- Ce-doped monoclinic Hf0.5Zr0.5O2 (P21/c) with 6.25% of cation sites substituted, εxx = εyy = -1% referred to the polar phase's (001) plane, this phase's own lowest-energy orientation, one SQS realization, Hf15Zr15Ce2O64: r2SCAN+rVV10 mean Bader charge on Ce atoms 2.41 e, mean Bader charge on Hf atoms 2.72 e, mean Bader charge on Zr atoms 2.68 e, mean Bader charge on O atoms -1.34 e